Calculated properties

When Na2ZnNi3O8 (C2/m) (temperature: 300) is calculated with Boltzmann equation in PET-MAD, on a structure that the potential relaxed and DFT didn't, the relative weight of the Wigner coherence term in κ_lat at room temperature (BTE with an ML interatomic potential) is 7 %, the fraction of the scattering of heat-carrying phonons arising from four-phonon (4ph) processes at room temperature in a Boltzmann transport calculation with a machine learning interatomic potential (MLIP) is 12 % and the mean free path above which phonons carry half of the heat at room temperature (Boltzmann transport, machine-learned potential) is 13.5 nm.

When hexagonal BaCsSb (P63/mmc) (temperature: 300) is calculated with Boltzmann equation in PET-MAD, on a structure that the potential relaxed and DFT didn't, the relative weight of the Wigner coherence term in κ_lat at room temperature (BTE with an ML interatomic potential) is 8 %, the fraction of the scattering of heat-carrying phonons arising from four-phonon (4ph) processes at room temperature in a Boltzmann transport calculation with a machine learning interatomic potential (MLIP) is 14 % and the mean free path above which phonons carry half of the heat at room temperature (Boltzmann transport, machine-learned potential) is 9.5 nm.

When CaCl2-type CaBr2 (temperature: 300) is calculated with Boltzmann equation in PET-MAD, on a structure that the potential relaxed and DFT didn't, the relative weight of the Wigner coherence term in κ_lat at room temperature (BTE with an ML interatomic potential) is 9 %, the fraction of the scattering of heat-carrying phonons arising from four-phonon (4ph) processes at room temperature in a Boltzmann transport calculation with a machine learning interatomic potential (MLIP) is 23 % and the mean free path above which phonons carry half of the heat at room temperature (Boltzmann transport, machine-learned potential) is 4.7 nm.

We ran Boltzmann equation in PET-MAD, on a structure that the potential relaxed and DFT didn't on orthorhombic LuBaLiO3 (Cmcm) (temperature: 300) and found that its relative weight of the Wigner coherence term in κ_lat at room temperature (BTE with an ML interatomic potential) is 7 %, its fraction of the scattering of heat-carrying phonons arising from four-phonon (4ph) processes at room temperature in a Boltzmann transport calculation with a machine learning interatomic potential (MLIP) is 8 % and its mean free path above which phonons carry half of the heat at room temperature (Boltzmann transport, machine-learned potential) is 12.3 nm.

We ran Boltzmann equation in PET-MAD, on a structure that the potential relaxed and DFT didn't on monoclinic Co3LuO6 (C2/m) (temperature: 300) and found that its relative weight of the Wigner coherence term in κ_lat at room temperature (BTE with an ML interatomic potential) is 1 %, its fraction of the scattering of heat-carrying phonons arising from four-phonon (4ph) processes at room temperature in a Boltzmann transport calculation with a machine learning interatomic potential (MLIP) is 3 % and its mean free path above which phonons carry half of the heat at room temperature (Boltzmann transport, machine-learned potential) is 28.6 nm.

When trigonal ULa2O6 (P-3m1) (temperature: 300) is calculated with Boltzmann equation in PET-OMat, on a structure that the potential relaxed and DFT didn't, the relative weight of the Wigner coherence term in κ_lat at room temperature (BTE with an ML interatomic potential) is 10 %, the fraction of the scattering of heat-carrying phonons arising from four-phonon (4ph) processes at room temperature in a Boltzmann transport calculation with a machine learning interatomic potential (MLIP) is 5 % and the mean free path above which phonons carry half of the heat at room temperature (Boltzmann transport, machine-learned potential) is 12.5 nm.

When trigonal Hf2N2Te (P-3m1) (temperature: 300) is calculated with Boltzmann equation in PET-MAD, on a structure that the potential relaxed and DFT didn't, the relative weight of the Wigner coherence term in κ_lat at room temperature (BTE with an ML interatomic potential) is 1 %, the fraction of the scattering of heat-carrying phonons arising from four-phonon (4ph) processes at room temperature in a Boltzmann transport calculation with a machine learning interatomic potential (MLIP) is 13 % and the mean free path above which phonons carry half of the heat at room temperature (Boltzmann transport, machine-learned potential) is 21.4 nm.

When Cs2AsP (P212121) (temperature: 300) is calculated with Boltzmann equation in PET-MAD, on a structure that the potential relaxed and DFT didn't, the relative weight of the Wigner coherence term in κ_lat at room temperature (BTE with an ML interatomic potential) is 21 %, the fraction of the scattering of heat-carrying phonons arising from four-phonon (4ph) processes at room temperature in a Boltzmann transport calculation with a machine learning interatomic potential (MLIP) is 17 % and the mean free path above which phonons carry half of the heat at room temperature (Boltzmann transport, machine-learned potential) is 6.4 nm.

We ran Boltzmann equation in PET-MAD, on a structure that the potential relaxed and DFT didn't on rhombohedral Pt2KSe3 (R-3m) (temperature: 300) and found that its relative weight of the Wigner coherence term in κ_lat at room temperature (BTE with an ML interatomic potential) is 4 %, its fraction of the scattering of heat-carrying phonons arising from four-phonon (4ph) processes at room temperature in a Boltzmann transport calculation with a machine learning interatomic potential (MLIP) is 10 % and its mean free path above which phonons carry half of the heat at room temperature (Boltzmann transport, machine-learned potential) is 35.4 nm.

We ran Boltzmann equation in PET-OMat, on a structure that the potential relaxed and DFT didn't on triclinic VSm2PO8 (P-1) (temperature: 300) and found that its relative weight of the Wigner coherence term in κ_lat at room temperature (BTE with an ML interatomic potential) is 23 %, its fraction of the scattering of heat-carrying phonons arising from four-phonon (4ph) processes at room temperature in a Boltzmann transport calculation with a machine learning interatomic potential (MLIP) is 7 %, its mean free path above which phonons carry half of the heat at room temperature (Boltzmann transport, machine-learned potential) is 8.3 nm, its aa component of the lattice thermal conductivity tensor at room temperature (phonon Boltzmann equation, ML interatomic potential) is 1.70 W/(m·K), its lattice thermal conductivity along the b axis at room temperature from the Boltzmann transport equation with a machine-learning potential is 1.64 W/(m·K) and its κL,c(300 K) from MLIP + phonon BTE is 1.86 W/(m·K).

We ran Boltzmann equation in PET-MAD, on a structure that the potential relaxed and DFT didn't on O2-CoLiO2 (P63mc) (temperature: 300) and found that its relative weight of the Wigner coherence term in κ_lat at room temperature (BTE with an ML interatomic potential) is 1 %, its fraction of the scattering of heat-carrying phonons arising from four-phonon (4ph) processes at room temperature in a Boltzmann transport calculation with a machine learning interatomic potential (MLIP) is 14 % and its mean free path above which phonons carry half of the heat at room temperature (Boltzmann transport, machine-learned potential) is 16.5 nm.

When tetragonal Os2Fe4Ti3Si3 (I-4m2) (temperature: 300) is calculated with Boltzmann equation in PET-OMat, on a structure that the potential relaxed and DFT didn't, the relative weight of the Wigner coherence term in κ_lat at room temperature (BTE with an ML interatomic potential) is 2 %, the fraction of the scattering of heat-carrying phonons arising from four-phonon (4ph) processes at room temperature in a Boltzmann transport calculation with a machine learning interatomic potential (MLIP) is 3 % and the mean free path above which phonons carry half of the heat at room temperature (Boltzmann transport, machine-learned potential) is 36.2 nm.

When CdZrO3 (R3c) (temperature: 300) is calculated with Boltzmann equation in PET-MAD, on a structure that the potential relaxed and DFT didn't, the relative weight of the Wigner coherence term in κ_lat at room temperature (BTE with an ML interatomic potential) is 9 %, the fraction of the scattering of heat-carrying phonons arising from four-phonon (4ph) processes at room temperature in a Boltzmann transport calculation with a machine learning interatomic potential (MLIP) is 14 % and the mean free path above which phonons carry half of the heat at room temperature (Boltzmann transport, machine-learned potential) is 29.2 nm.

When monoclinic PdSeS (P21/c) (temperature: 300) is calculated with Boltzmann equation in PET-MAD, on a structure that the potential relaxed and DFT didn't, the relative weight of the Wigner coherence term in κ_lat at room temperature (BTE with an ML interatomic potential) is 1 %, the fraction of the scattering of heat-carrying phonons arising from four-phonon (4ph) processes at room temperature in a Boltzmann transport calculation with a machine learning interatomic potential (MLIP) is 7 % and the mean free path above which phonons carry half of the heat at room temperature (Boltzmann transport, machine-learned potential) is 56.2 nm.

We ran Boltzmann equation in PET-MAD, on a structure that the potential relaxed and DFT didn't on Zn2TiGeN4 (I-4) (temperature: 300) and found that its relative weight of the Wigner coherence term in κ_lat at room temperature (BTE with an ML interatomic potential) is 0.0 %, its fraction of the scattering of heat-carrying phonons arising from four-phonon (4ph) processes at room temperature in a Boltzmann transport calculation with a machine learning interatomic potential (MLIP) is 3 % and its mean free path above which phonons carry half of the heat at room temperature (Boltzmann transport, machine-learned potential) is 216.7 nm.

We ran Boltzmann equation in PET-MAD, on a structure that the potential relaxed and DFT didn't on orthorhombic BaB2S4 (Cccm) (temperature: 300) and found that its relative weight of the Wigner coherence term in κ_lat at room temperature (BTE with an ML interatomic potential) is 2 %, its fraction of the scattering of heat-carrying phonons arising from four-phonon (4ph) processes at room temperature in a Boltzmann transport calculation with a machine learning interatomic potential (MLIP) is 4 % and its mean free path above which phonons carry half of the heat at room temperature (Boltzmann transport, machine-learned potential) is 25.6 nm.

When orthorhombic SnCs2As2 (Ibam) (temperature: 300) is calculated with Boltzmann equation in PET-OMAD, on a structure that the potential relaxed and DFT didn't, the relative weight of the Wigner coherence term in κ_lat at room temperature (BTE with an ML interatomic potential) is 15 %, the fraction of the scattering of heat-carrying phonons arising from four-phonon (4ph) processes at room temperature in a Boltzmann transport calculation with a machine learning interatomic potential (MLIP) is 16 % and the mean free path above which phonons carry half of the heat at room temperature (Boltzmann transport, machine-learned potential) is 4.9 nm.

When CaHgSn2O6 (P21/m) (temperature: 300) is calculated with Boltzmann equation in PET-MAD, on a structure that the potential relaxed and DFT didn't, the relative weight of the Wigner coherence term in κ_lat at room temperature (BTE with an ML interatomic potential) is 14 %, the fraction of the scattering of heat-carrying phonons arising from four-phonon (4ph) processes at room temperature in a Boltzmann transport calculation with a machine learning interatomic potential (MLIP) is 7 % and the mean free path above which phonons carry half of the heat at room temperature (Boltzmann transport, machine-learned potential) is 9.9 nm.

We ran Boltzmann equation in PET-MAD, on a structure that the potential relaxed and DFT didn't on delafossite CuLaO2 (R-3m) (temperature: 300) and found that its relative weight of the Wigner coherence term in κ_lat at room temperature (BTE with an ML interatomic potential) is 1 %, its fraction of the scattering of heat-carrying phonons arising from four-phonon (4ph) processes at room temperature in a Boltzmann transport calculation with a machine learning interatomic potential (MLIP) is 20 % and its mean free path above which phonons carry half of the heat at room temperature (Boltzmann transport, machine-learned potential) is 176.7 nm.

When alpha-RuP4 (temperature: 300) is calculated with Boltzmann equation in PET-MAD, on a structure that the potential relaxed and DFT didn't, the relative weight of the Wigner coherence term in κ_lat at room temperature (BTE with an ML interatomic potential) is 0.0 %, the fraction of the scattering of heat-carrying phonons arising from four-phonon (4ph) processes at room temperature in a Boltzmann transport calculation with a machine learning interatomic potential (MLIP) is 3 % and the mean free path above which phonons carry half of the heat at room temperature (Boltzmann transport, machine-learned potential) is 97.5 nm.

When Li2Be2AsP (P4/nmm) (temperature: 300) is calculated with Boltzmann equation in PET-MAD, on a structure that the potential relaxed and DFT didn't, the relative weight of the Wigner coherence term in κ_lat at room temperature (BTE with an ML interatomic potential) is 4 %, the fraction of the scattering of heat-carrying phonons arising from four-phonon (4ph) processes at room temperature in a Boltzmann transport calculation with a machine learning interatomic potential (MLIP) is 10 % and the mean free path above which phonons carry half of the heat at room temperature (Boltzmann transport, machine-learned potential) is 13.9 nm.

When tetragonal WBe3N4 (I-42m) (temperature: 300) is calculated with Boltzmann equation in PET-MAD, on a structure that the potential relaxed and DFT didn't, the relative weight of the Wigner coherence term in κ_lat at room temperature (BTE with an ML interatomic potential) is 0.0 %, the fraction of the scattering of heat-carrying phonons arising from four-phonon (4ph) processes at room temperature in a Boltzmann transport calculation with a machine learning interatomic potential (MLIP) is 3 % and the mean free path above which phonons carry half of the heat at room temperature (Boltzmann transport, machine-learned potential) is 160.1 nm.

We ran Boltzmann equation in PET-MAD, on a structure that the potential relaxed and DFT didn't on PON (I212121) (temperature: 300) and found that its relative weight of the Wigner coherence term in κ_lat at room temperature (BTE with an ML interatomic potential) is 0.0 %, its fraction of the scattering of heat-carrying phonons arising from four-phonon (4ph) processes at room temperature in a Boltzmann transport calculation with a machine learning interatomic potential (MLIP) is 9 % and its mean free path above which phonons carry half of the heat at room temperature (Boltzmann transport, machine-learned potential) is 52.8 nm.

When rhombohedral Tm2LiPS2 (R3m) (temperature: 300) is calculated with Boltzmann equation in PET-OMat, on a structure that the potential relaxed and DFT didn't, the relative weight of the Wigner coherence term in κ_lat at room temperature (BTE with an ML interatomic potential) is 3 %, the fraction of the scattering of heat-carrying phonons arising from four-phonon (4ph) processes at room temperature in a Boltzmann transport calculation with a machine learning interatomic potential (MLIP) is 8 % and the mean free path above which phonons carry half of the heat at room temperature (Boltzmann transport, machine-learned potential) is 31.6 nm.